Computed values

Q: What does GGA-PBEsol give for a neutral In vacancy (VIn) (site 2 of 8) in ordered InAs0.375Sb0.625 [R3m] (supercell of 48 atoms) (remark: doubtful: the moment doesn't fit the electron count, so bands are partly filled on this k-mesh)?
A: The net spin magnetization integrated over the cell is 0.580 Bohr magnetons and the largest on-site spin moment is 0.047 Bohr magnetons.

Task: estimate the r²SCAN result for a neutral Se vacancy (VSe) (next to 1 Cu, 2 Sc and 1 Zr) in ScCuZrSe4 [Imma] (supercell of 28 atoms) (remark: doubtful).
Answer: net spin magnetization integrated over the cell 0.444 Bohr magnetons and largest on-site spin moment 0.091 Bohr magnetons

Task: estimate the LDA result for an In substitutional on Pb (InPb) in litharge (plumbous oxide) (1-in-16 replacement).
Answer: net spin magnetization integrated over the cell 1 Bohr magnetons and largest on-site spin moment 0.389 Bohr magnetons

Task: estimate the r²SCAN+D3(BJ)-ATM result for a neutral Zn vacancy (VZn) (site 1 of 2) in Mg3Zn4O7 [C2/m] (supercell of 42 atoms).
Answer: net spin magnetization integrated over the cell 1.982 Bohr magnetons and largest on-site spin moment 0.187 Bohr magnetons

Task: estimate the vdW-DF-cx result for a neutral Sn vacancy (VSn) (site 1 of 2) in ordered Sn0.75Si0.25O2 [Immm] (supercell of 36 atoms).
Answer: net spin magnetization integrated over the cell 4 Bohr magnetons and largest on-site spin moment 0.499 Bohr magnetons

Task: estimate the BLYP result for a Hg substitutional on In (HgIn) (site 1 of 2) in YScIn2N4 [P4mm] (1-in-8 replacement) (remark: doubtful: a missing or small moment may come from starting with too little spin, or none).
Answer: net spin magnetization integrated over the cell 0.000 Bohr magnetons and largest on-site spin moment 0.000 Bohr magnetons

Task: estimate the r²SCAN result for a Na substitutional on Sr (NaSr) in antiferrodistortive strontium titanium trioxide (1-in-8 replacement) (remark: doubtful: the moment doesn't fit the electron count, so bands are partly filled on this k-mesh).
Answer: net spin magnetization integrated over the cell 0.593 Bohr magnetons and largest on-site spin moment 0.037 Bohr magnetons

Q: What does r²SCAN give for a Ge substitutional on P (GeP) in NaHgPO4 [Cmcm] (1-in-4 replacement)?
A: The net spin magnetization integrated over the cell is 1 Bohr magnetons and the largest on-site spin moment is 0.282 Bohr magnetons.

Task: estimate the r²SCAN+D3(BJ)-ATM result for a neutral O vacancy (VO) in NbOBrI2 [C2] (supercell of 30 atoms).
Answer: net spin magnetization integrated over the cell 2 Bohr magnetons

Task: estimate the r²SCAN+rVV10 result for an As substitutional on Se (AsSe) (site 2 of 2) in ordered MgSe0.5Te0.5 [Cm] (1-in-12 replacement).
Answer: net spin magnetization integrated over the cell 1 Bohr magnetons and largest on-site spin moment 0.432 Bohr magnetons

Q: What does r²SCAN+D3(BJ)-ATM give for a Sr substitutional on Mg (Sr_Mg) in MgVI4 [R-3m] (1-in-4 replacement)?
A: The net spin magnetization integrated over the cell is 12 Bohr magnetons and the largest on-site spin moment is 2.839 Bohr magnetons.

Task: estimate the r²SCAN result for a neutral Al vacancy (VAl) (site 3 of 5) in ordered In0.125Al0.875N [Cm] (supercell of 32 atoms).
Answer: net spin magnetization integrated over the cell 3 Bohr magnetons and largest on-site spin moment 0.616 Bohr magnetons

Q: What does HSE03 give for Fe substituting for Ir (site 2 of 2) in RuIr3 [I4/mmm] (1 in 24) (remark: doubtful)?
A: The net spin magnetization integrated over the cell is 3.425 Bohr magnetons.

Task: estimate the BLYP result for a neutral B vacancy (VB) in InAl2BP4 [R3m] (supercell of 32 atoms).
Answer: net spin magnetization integrated over the cell 1.004 Bohr magnetons and largest on-site spin moment 0.152 Bohr magnetons

Q: What does BEEF-vdW give for a neutral Co vacancy (VCo) in CoI3 [C2/m] (supercell of 32 atoms) (remark: doubtful)?
A: The net spin magnetization integrated over the cell is 0.087 Bohr magnetons and the largest on-site spin moment is 0.069 Bohr magnetons.

Q: What does TASK give for a Ti substitutional on Zr (Ti_Zr) in Hf2Zr2VS10 [C2/m] (1-in-4 replacement)?
A: The net spin magnetization integrated over the cell is 2 Bohr magnetons and the largest on-site spin moment is 1.381 Bohr magnetons.